crystal & space group & functional & V/N [Å3/atom] \\
\hline
CsLaS$_{2}$ & R$\bar{3}$m & DFT-r2SCAN & 32.9 \\